Simulation summary

Calculations on substitutional In on the Zr site (In_Zr) in Sn₂ZrTiO₆ [R3m] (site fraction 1/4) with PET-OMat-S+D3(BJ) (machine-learned potential) yield a ΔE_sub of 5.94 eV.

Calculations on the (100) surface of BPS4 [I-4] (10.6 Å film) with r²SCAN yield an electron affinity (EA) of 3.33 eV.

Calculations on a neutral As monovacancy (V_As) in CaAlAs [P3m1] (27-site supercell) with LAK yield a density of states within about 0.4 eV of the Fermi energy of 0.183 states/eV per atom.

With GGA-PBE, we obtain for Al₂BP₃ [Pm] an average distance d_avg from Al to the 4 nearest atoms of 2.346 Å.

Calculations on TiGeSi(010) [Fdd2] (10.7 Å thick film) with GGA-PBE yield a density of states within about 0.2 eV of the Fermi energy of 0.627 states/eV per atom.

With LAK, we obtain for Li₄NH(110) [I4₁/a] (8.5 Å thick film) an electron affinity (EA) of 1.55 eV.

Calculations on the (110) surface of Nb2Cr2CN [P4mm] (4.3 Å film) with GGA-PBE (remark: doubtful: it includes the strain energy of another functional's geometry) yield a surface energy σ of 2.05 J m⁻².

Calculations on a neutral Ba monovacancy (V_Ba) in Ba₂ZrTiO₆ [Fm-3m] (relative to the pure elements, supercell of 40 atoms) with PET-OMat-S (machine-learned potential) yield a defect formation enthalpy ΔH_f of 7.91 eV.

With PBE+D3, we obtain for Cd₂ZnTe₃(100) [I-4m2] (6.9 Å thick film) an ionization potential of 5.21 eV.

With GGA-PBEsol, we obtain for substitutional Ge on the As site (Ge_As) (next to 3 Al and 1 In) in InAl₂As₃ [C222] (site fraction 1/12) a ΔE_sub of 1.54 eV.

With r²SCAN, we obtain for the (001) surface of In [Im-3m] (7.4 Å film) (remark: doubtful) a work function of 4.17 eV. In experiments on In (tetragonal, In type, I4/mmm), the work function is 4.08 eV.

With rev-vdW-DF2, we obtain for Sn₂S₃Se [Cm] (remark: doubtful) a hole effective mass m_h* harmonically averaged over directions of 0.878 m_e.

With PBE+D3(BJ), we obtain for neutral Se on the S site (Se_S) in Hf₃SSe₄Te [P3m1] (36-site supercell) a density of states within about 0.4 eV of the Fermi energy of 0.147 states/eV per atom.

Calculations on Al3In [Pm-3m] with GGA-PBEsol yield a mean atomic volume of 18.5 Å3/atom.

Calculations on Ga₄AlP₅(11-20) [R3m] (3.8 Å thick film) with revPBE yield an electron affinity (EA) of 3.45 eV.

Calculations on KAgSiO₃(001) [C2/c] (5.0 Å thick film) with PBE0@PBE yield an electron affinity (EA) of 1.15 eV.